Calculated properties

kagome Fe3Sn2 (space group R-3m), dilute Bi solute by r2SCAN meta-GGA (remark: it replaces Sn; with a chemical potential of 0.0 eV for the replaced atom) => E_sol relative to the pure solute element 0.65 eV
cubic NiV3 (space group Pm-3n, #223), Rh at infinite dilution by r2SCAN meta-GGA (remark: it replaces Ni; with a chemical potential of -0.68 eV for the replaced atom) => E_sol relative to the pure solute element -1.33 eV
orthorhombic Ga2Rh2Sr (space group Fddd, #70), Cr at infinite dilution by r2SCAN meta-GGA (remark: it replaces Ga; with a chemical potential of -1.39 eV for the replaced atom) => E_sol relative to the pure solute element 1.18 eV
cubic mercury telluride (space group F-43m, #216), Ni at infinite dilution by r2SCAN+rVV10 (remark: it replaces Hg; with a chemical potential of -0.32 eV for the replaced atom) => E_sol relative to the pure solute element 0.39 eV